First-principles data

Calculations on TaVGaC [P6̄m2] with r2SCAN meta-GGA yield an energy of formation of -0.56 eV/atom.
With r2SCAN meta-GGA, we obtain for NdPt₂Ge₂ [I4/mmm] an energy of formation of -0.91 eV/atom.
With r2SCAN meta-GGA, we obtain for Tb₂Cu₂In [P4/mbm] an energy of formation of -0.45 eV/atom.
Calculations on BaRhIrCu [R3m] with r2SCAN meta-GGA yield an energy of formation of -0.17 eV/atom.
Calculations on CrNiRu [P21/m] with r2SCAN meta-GGA yield an energy of formation of 0.09 eV/atom.
Calculations on Ba2Pd5Si4 [Cmce] with r2SCAN meta-GGA yield an energy of formation of -0.76 eV/atom.
With r2SCAN meta-GGA, we obtain for LaCeSbO₂ [I4mm] an energy of formation of -2.95 eV/atom.
Calculations on Rb2NiPt2O6 [C2/m] with r²SCAN+U yield an energy of formation of -1.19 eV/atom.
With r²SCAN+U+rVV10, we obtain for CaPbCrCl₆ [Cc] an energy of formation of -1.78 eV/atom.
With r²SCAN+rVV10, we obtain for BaMgS₂ [P2₁/c] an energy of formation of -2.02 eV/atom.
With r2SCAN meta-GGA, we obtain for Pd₄AuBi [C2/m] an energy of formation of -0.18 eV/atom.
With r2SCAN meta-GGA, we obtain for Sc₇Mg₂Co₂ [Imm2] an energy of formation of -0.04 eV/atom.